fergusonite lanthanum orthoniobate by r²SCAN+U => magnetic moment 0.00 μB per atom
Nb4O5 (Cmmm), (010)-oriented surface by r2SCAN => adsorption energy of whole NH3 in r2SCAN -0.94 eV
Ca2ZnSi2O7 (P-421m), (101) surface by r2SCAN => surface energy 0.94 J/m²
LaCO (C2/m) by HSE06 => volume 17.2 Å³ per atom